formula, symmetry, system, experiment, theory, result
dinickel trioxide (Ni2O3), No. 167, -, Ni2O3 (phase not stated): formation enthalpy -489.5 kJ/mol, r2SCAN+U, heat of formation -0.94 eV atom⁻¹
AgBi2Te4, No. 164, -, -, r2SCAN+rVV10, net spin moment 0.00 μB per atom
ScTe2, P-3m1, -, -, r2SCAN+rVV10, net spin moment 0.00 μB per atom
Mo5N4, No. 65, -, -, r²SCAN, atomic volume 11.7 Å³/atom
LaPd5, No. 191, (11-21) surface plane, -, r²SCAN, work function Φ 4.31 eV
YCuZn4, No. 187, -, -, r²SCAN, theoretical density 7.13 g/cm³; formation energy with respect to competing phases -5 meV per atom; cohesive energy Ec 2.67 eV atom⁻¹; N(EF) 0.34 per eV per atom
Tb2Ru2O7, Fd-3m, -, -, r2SCAN+U, theoretical density 7.94 g/cm³; formation energy with respect to competing phases -53 meV per atom
SrScAlTiO6, No. 14, -, -, HSE06, calculated smallest valence-to-conduction band separation at the same k-point 5.98 eV
Ti7Ru6Os3Sb4, R3m, -, -, r²SCAN, atomic volume 16.1 Å³/atom
Y2MoN3, C2/m, -, -, r²SCAN, heat of formation -1.43 eV atom⁻¹
Ir3MoO8, Immm, -, -, r²SCAN, bulk modulus 288 GPa
YMn4C3, No. 123, -, -, r²SCAN, theoretical density 6.51 g/cm³; cohesive energy Ec 5.01 eV atom⁻¹; N(EF) 0.397 per eV per atom